## BaRhZn4 [Pmma]
DFT (r2SCAN) results
5d-projected local density of states at the Fermi level per eV per barium atom: 0.77
4d-projected local density of states at the Fermi level per eV per rhodium atom: 0.47
3d-projected local density of states at the Fermi level per eV per zinc atom: 0.009

## Ba2In4Ga3Al [P-4m2]
DFT (r2SCAN) results
E_f: -0.46 eV/atom